| Formula | Symmetry | Case | Method | Remark | Surface energy σ [J m-2] |
|---|---|---|---|---|---|
| Li2HgSnSe4 | I-42m | (211) surface | r2SCAN | - | 0.4 |
| Ti$_{5}$CuSb$_{2}$ | I4/mcm, no. 140 | (110) surface | r2SCAN | - | 1.4 |
| Fe$_{5}$SiB$_{2}$ | I4/mcm, no. 140 | (102) surface | r2SCAN | - | 2.4 |
| Ba$_{3}$Nb$_{5}$O$_{15}$ | P4/mbm, no. 127 | (111) surface | r2SCAN | - | 1.1 |
| SrAg$_{2}$SiS$_{4}$ | I222, no. 23 | (010) surface | r2SCAN+rVV10 | - | 0.5 |
| Al$_{2}$TeS$_{2}$ | I4$_{1}$md, no. 109 | (114) surface | r2SCAN | may be polar | 0.7 |
| beta-BiFeO$_{3}$ | - | (120) surface | r2SCAN+U | - | 0.8 |
| La$_{2}$MgMnO$_{6}$ | R$\bar{3}$, no. 148 | (11$\bar{2}$3) surface | r2SCAN | - | 1.6 |
| TaAu$_{2}$ | P6/mmm, no. 191 | (21$\bar{3}$0) surface | r2SCAN | - | 1.8 |
| Ca$_{2}$TiO$_{4}$ | I4/mmm, no. 139 | (101) surface | r2SCAN | perhaps lowered by a distortion | 1.0 |
| chalcopyrite BeSnAs$_{2}$ | - | (211) surface | r2SCAN | - | 0.9 |
| ZrZn | Pm$\bar{3}$m, no. 221 | (221) surface | r2SCAN | - | 2.0 |
| orthorhombic Ca$_{2}$Ge | - | (102) surface | r2SCAN | - | 0.8 |
| BaCaTe$_{4}$ | I422, no. 97 | (110) surface | r2SCAN | - | 0.4 |
| Sr$_{3}$MgO$_{4}$ | Amm2, no. 38 | (010) surface | r2SCAN | - | 0.8 |
| C$_{12}$H$_{7}$O$_{3}$F | P$\bar{1}$, no. 2 | (112) surface | r2SCAN+rVV10 | - | 0.1 |
| Ti2VIn | Fm-3m | (110) surface | r2SCAN | - | 1.7 |
| Fe$_{13}$Pt$_{3}$ | Pm$\bar{3}$m, no. 221 | (111) surface | r2SCAN | - | 2.4 |
| Tb$_{2}$PtGe$_{3}$ | P6/mmm, no. 191 | (11$\bar{2}$1) surface | r2SCAN | - | 1.1 |
| Magnéli phase V$_{3}$O$_{5}$ | P2/c, no. 13 | (100) surface | r2SCAN | - | 1.2 |
| Ti$_{5}$Fe$_{3}$ | P4/mmm, no. 123 | (110) surface | r2SCAN | - | 2.1 |
| L10 MnPt | - | (101) surface | r2SCAN | - | 1.8 |
| Zn2SiO5 | Imm2 | (110) surface | r2SCAN+rVV10 | - | 1.2 |
| Fe2Be | I4/mcm | (301) surface | r2SCAN | - | 2.7 |
| CrOs$_{3}$ | P6$_{3}$/mmc, no. 194 | (20$\bar{2}$1) surface | r2SCAN | - | 3.3 |
| Mg$_{3}$Ni$_{3}$MnO$_{8}$ | C2/m, no. 12 | (10$\bar{1}$) surface | r2SCAN+U | - | 2.3 |
| BiIrS | P2$_{1}$3, no. 198 | (100) surface | r2SCAN | - | 1.0 |
| Ag$_{2}$GaBSe$_{4}$ | I$\bar{4}$, no. 82 | (102) surface | r2SCAN | - | 0.3 |
| wurtzite LiBr | P63mc | (21-30) surface | r2SCAN | - | 0.2 |
| Al$_{8}$SbAs$_{7}$ | F$\bar{4}$3m, no. 216 | (331) surface | r2SCAN | may be polar | 1.0 |
| Sr$_{3}$Au$_{8}$ | Immm, no. 71 | (114) surface | r2SCAN | - | 0.6 |
| PbZrO$_{4}$ | I4$_{1}$/a, no. 88 | (114) surface | r2SCAN | - | 1.0 |